We ran DFT (r2SCAN) on AgCd [R-3m, no. 166] and found that its electrical resistivity at 300 K is 4.3 μΩ-cm. When AgCd (Pm-3m) is measured, the resistivity is 6.6 μΩ cm (298 K).